Computed values

gas-phase dissociation YCl2(OtBu)⁺ → YCl2 + OtBu⁺ (rearranged); ωB97M-V//ωB97X-D3(BJ) (remark: not checked against measurements); E_diss at 0 K 1.71 eV
inward diffusion of Si at the Rh(110) surface, 1.6 Si atoms/nm², from its most stable site on the surface to that 2.15 to 4.3 Å deep; r2SCAN+rVV10 on rescaled rev-vdW-DF2 geometries (remark: not checked against measurements; a whole plane shifted sideways, so it may depend on the slab's size; the saddle leads to a state with a displaced host atom); zero-point-exclusive overall barrier height 4.16 eV
a-SiO2 surface at a coverage of 4.1 OH/nm², band of the O-H stretch of hydrogen-bonded OH bonded to Si (the lower in wavenumber of 2 such; one mode per cell) at the reacting site after the step O-H* + O-Hf(OH)3* → (O)2Hf(OH)2* + H2O (earlier: HfCl4 binds at O-H and loses Cl as HCl, then H2O replaces the grafted group's Cl with OH, releasing HCl (three times)), cell area 1.5 nm²; rev-vdW-DF2 (remark: not checked against measurements; one small patch, and a learned potential made the glass; the product may have lower forms); out-of-plane IR intensity per cell 300 km/mol
zinc-blende cadmium monosulfide, bismuth dopant on a sulfur site (Bi_S); DFT-HSE06 (remark: spin-orbit coupling matters here, and is left out; a charge may not be stable; an unsure finite-size correction; not checked against measurements); (5+/3+) CTL above the VBM 0.09 eV; (5+/3+) CTL below the CBM 2.01 eV
clean (111) surface of copper, C atom (in C2H6In; bonded to 3 H and In; one of 2 alike) of the adsorbed product of the step InMe3 → InMe2* + Me*, coverage 1.14 × 10¹⁴ cm⁻²; PBEsol ΔSCF on r2SCAN+rVV10 geometries (remark: its lab check passed, but had no case like this; the product may have lower forms); C 1s core-level binding energy relative to E_F (calibrated against one experimental peak) 283.15 eV
(OH + H)/Ge(100)-(2×1) (one pair per dimer, all OH on one side of the row), Hf atom (in Cl3Hf; bonded to 3 Cl, and to 2 O of the surface) of reacted HfCl4 (split into Cl3HHfO (with OH from the slab, on O) and Cl (on Ge)), coverage 0.78 × 10¹⁴ cm⁻²; PBEsol ΔSCF on r2SCAN+rVV10 geometries (remark: not checked against measurements; other products may be lower; less sure, as electrons probably drifted into a level that the hole pulls down; less sure for a transition metal in a compound); Hf 4f7/2 binding energy shift relative to Hf bonded to 4 Cl in gas-phase HfCl4 -2.55 eV
gas-phase ion-pair formation e⁻ + Sc(NH2)(OEt)2 → Sc(OEt)2⁺ + NH2⁻ + e⁻; r2SCAN-D4//ωB97X-D3(BJ) (remark: not checked against measurements); thermochemical reaction threshold ΔE(0 K) 9.04 eV
the reaction W((CH3)3CN)2(N(CH3)2)2* → W((CH3)3CN)(N(CH3)2)2* + (CH3)3CN* on W(110); r2SCAN+rVV10//rev-vdW-DF2 (remark: the same calculation in rev-vdW-DF2 missed its lab check); activation energy (E_a) relative to the adsorbed reactant state 0.48 eV; apparent activation barrier, referenced to the gas-phase reactant -4.71 eV
surface reaction CH3CH2OH_ads → CH3CH2O_ads + H_ads on Mo(110) with 1.8 × 10¹⁴ cm⁻² of preadsorbed CH2CHCHCH2, surface cell area 1.12 nm²; optB88-vdW//rev-vdW-DF2 (remark: the same calculation in rev-vdW-DF2 missed its lab check on clean surfaces' barriers; the layer has a lower arrangement that the search missed); activation energy (E_a) relative to the adsorbed reactant state 0.30 eV; reverse reaction barrier with respect to separately adsorbed products 1.98 eV; transition-state energy relative to that on the clean surface, both referenced to the gas phase 0.10 eV
w-aluminium nitride, gallium dopant on an aluminum site paired with a hafnium dopant on an aluminum site (Ga_Al–Hf_Al), charge 0, spin 1/2, about C1 symmetry, nucleus: Al with 4 N at 1.87 to 1.90 Å, 5.34 Å from the atom with the most spin; PBEsol on HSE06 geometries; ²⁷Al C_Q 2.15 MHz; ∫(ρ↑ − ρ↓) dV over the atom's Voronoi cell 0.009 electrons
Au(111) slab, initially bare, with Cl surface coverage of 13.7 atoms per square nanometre, removal of one surface atom as AuCl3(g), 0.87 nm² surface cell; r2SCAN+rVV10 (remark: not checked against measurements; a rebuilt layer, which a real surface needn't reach; an upper bound); energy of removal at the most favourable site found, using surface ligands where any are needed 2.14 eV
(111)-oriented SrF2 surface, reaction Sr* + 2 F* + HI(g) → Sr vacancy + SrFI(g) + HF(g) at a top Sr atom (originally bonded to 7 F), 1.29 nm² surface cell; rev-vdW-DF2//r2SCAN+rVV10 (remark: r2SCAN+rVV10 missed its lab check on which materials etch); overall reaction energy per removed atom 5.90 eV
the gas-phase ligand exchange CuI + SiH(CH3)3 → CuH + SiI(CH3)3; ωB97M-V//ωB97X-D3(BJ) (remark: not checked against measurements); heat of reaction ΔH at 298 K 63.1 kJ mol⁻¹; reaction Gibbs free energy (T = 100 °C, p = 1 bar) 66.8 kJ mol⁻¹; reaction Gibbs free energy (T = 200 °C, p = 1 bar) 67.7 kJ mol⁻¹; reaction Gibbs free energy (T = 300 °C, p = 1 bar) 68.5 kJ mol⁻¹; reaction Gibbs free energy (T = 400 °C, p = 1 bar) 69.2 kJ mol⁻¹
a-InGaZnO4 surface at a coverage of 6.9 OH/nm², band of the bend of OH bonded to Ga and Hf (the lower in wavenumber of 2 such; one mode per cell) at the reacting site after the step O-HfCl3* + H2O → O-HfCl2(OH)* + HCl (earlier: HfCl4 binds at O-H and loses Cl as HCl), cell area 1.2 nm²; rev-vdW-DF2 (remark: such values missed their lab check in r2SCAN+rVV10; one small patch, and a learned potential made the glass; other bonds also changed, which the equation doesn't show; the product may have lower forms); harmonic frequency 671 cm⁻¹
wurtzite gallium mononitride [P63mc, #186], cadmium dopant on a gallium site paired with a cadmium dopant on a gallium site (Cd_Ga–Cd_Ga), minimum-energy configuration at every charge state; DD-r2SCAN (remark: the spin is unsure; not checked against measurements); relaxation volume for q = +1, E_F at the VBM 17.5 Å³; charge-state +1 relaxation volume, Fermi level pinned to the conduction band edge 23.5 Å³; strain derivative of the defect formation energy, dE_f/dε, for biaxial tension in the (001) plane, q = +1, E_F at the VBM -370 meV/%; rate of change of the formation energy with uniaxial-stress tensile strain along [100], q = +1, Fermi energy at the valence band edge, lowest value over orientations -163 meV/%; max. dE_f/dε over orientations (uniaxial stress ∥ [100], tensile ε > 0, q = +1, E_F = E_VBM) -72 meV/%
wurtzite AlN with 8.33% Mg and 8.33% Zr on the cation sublattice, (0001) film, +1% biaxial strain, one Al40Mg4Zr4N48 SQS, lowest-barrier unconstrained switching path found, 48 f.u.; DFT-r2SCAN (remark: not checked against measurements); ferroelectric switching barrier 73.0 meV per formula unit
Mn on Mo's site beside an adatom of H in free-standing monolayer 2H-MoSe2; r2SCAN+rVV10; thermodynamically stable charge state with the Fermi level at mid-gap 0.00 e
amorphous HfO2 with 6.7 OH per nm², N atom (bonded to 2 H and C, and to Hf of the surface) of intact adsorbed MeNH2, coverage 0.84 per nm²; PBEsol ΔSCF on r2SCAN+rVV10 geometries (remark: its lab check passed, but had no case like this; one small patch, and a learned potential made the glass); binding energy E_b of the nitrogen 1s level with respect to the vacuum level of the surface without adsorbates (calibrated to one measured line) 404.85 eV
BAs (F-43m) at 6.25% Zn occupancy of the B site (2.3×10²¹ Zn atoms per cm³), neutral dopants in a periodic supercell, undoped r2SCAN lattice parameters, without SOC; DFT-r2SCAN (remark: not checked against measurements; the Fermi level is uncertain); E_V − E_F 0.522 eV; distance of the Fermi level below the bottom of the conduction band 1.658 eV
diamond cubic Si [Fd-3m], Sb on Si's site next to interstitial Si, net spin 1 μB at charge +2 and 0 μB at charge +1; DFT-r2SCAN (remark: it has rearranged away from the named sites; the pair isn't bound at some charges); total mass-weighted distortion ΔQ (+2/+1) 2.03 amu^½ Å; maximum atomic displacement between charge states +2 and +1 0.31 Å
polar Pca2_1 Hf0.5Zr0.5O2(001) slab between the (110) faces of two molybdenum electrodes shorted together, 8 cation planes thick, ordered alloy, bcc Mo strained to fit the film, single domain, polarization counted from cubic fluorite, with In in place of all the outermost cations and 1/2 O removed for each outermost cation at its top interface, polarized toward the top interface; r2SCAN+rVV10 (remark: not checked against measurements; an interface reacted); internal electric field along the film normal (positive along the polarization) 3.2 MV/cm
amorphous InZnO_x (In/Zn = 1/1), metal atom (of those within 4 Å) whose 1s level changes most at interstitial H (charge +1); r2SCAN ΔSCF (remark: not checked against measurements; a learned potential made the glass; some sites include a lasting rearrangement of the glass); 1-standard-deviation spread of the In 3d XPS chemical shift over the 14 sites at which that atom is indium 0.15 eV
HfZrO4 [Pc], W on Hf's site next to a vacancy of O, polar orthorhombic phase, Hf and Zr in alternate (001) planes, charge +3, spin 1/2, on the O site with 2 Hf and 2 Zr at a mean 2.19 Å, about C1 symmetry, nucleus: O with 1 W at 1.98 Å and 2 Zr at 2.08 to 2.21 Å, 1.98 Å from the atom with the most spin; PBEsol on HSE06 geometries; isotropic ¹⁷O HFCC -1.92 MHz; ¹⁷O dipolar hyperfine coupling T (A∥ = a_iso + 2T) -7.25 MHz; ∫(ρ↑ − ρ↓) dV over the atom's Voronoi cell 0.061 electrons
cleavage of the Ti–O bond by H2O2 (O–O bond retained) in water for the Ti(OH)F2-OTi(OH)3 cluster model of TiO2, 3 extra explicit H2O, [etchant] = 1 M, incoming ligand coordinates to the metal first; LC-ωPBE-D3(BJ)/SMD//B3LYP-D4 (remark: this method missed its lab check; the metal has fewer neighbors than in many solids, so may react far more easily than its film; the metal may hold too few waters; ωB97M-V's barriers on metals are below measured ones; forms with a further bridge, which can be much lower, were left out); ΔG‡(25 °C, largest rise from reactants or any earlier minimum) 37.2 kJ mol⁻¹; log10 of the pseudo-first-order Eyring rate constant per bond in s⁻¹ at 25 °C and 1 mol/L etchant 6.3